Calculated properties

| Crystal | Symmetry | Method | Remark | net sheet magnetisation of a free-standing layer [μB per nm²] |
|---|---|---|---|---|
| Tb2O2BrCl | P4/nmm, no. 129 | rev-vdW-DF2 | 4f moments left out | 0 |
| SmOBr | P4/nmm, no. 129 | optB86b-vdW | 4f moments left out | 0 |